Calculated properties

Formula & Case & Functional & Remark & Result \\
\hline
amorphous InGaZnO4 of low density (4.75 g/cm³) & Zn atom (bonded to 4 O; 2.97 Å from the defect) at an O vacancy (charge 0; the missing O was bonded to 2 In and 1 Ga; nearest metals In at 1.5 Å, Ga at 1.9 Å, Zn at 3.0 Å, In at 3.1 Å and Ga at 3.4 Å) & HSE06 on r2SCAN geometries & such values missed their lab check; a learned potential made the glass; includes a lasting rearrangement of the glass & ⁶⁷Zn quadrupole coupling C_Q (eQV_zz/h) 21.7 MHz \\
amorphous In-Ga-Zn oxide (In:Ga:Zn = 5:1:6) & Zn atom (bonded to 4 O; 2.40 Å from the defect) at an O vacancy (charge 0; the missing O was bonded to 2 In and 2 Zn; nearest metals Zn at 1.7 Å, In at 1.8 Å, In at 2.0 Å, Zn at 2.4 Å and Zn at 3.1 Å) & DFT (r2SCAN) & such values missed their lab check; a learned potential made the glass & ⁶⁷Zn quadrupole coupling C_Q (eQV_zz/h) 44.5 MHz; η$_Q$ 0.39 \\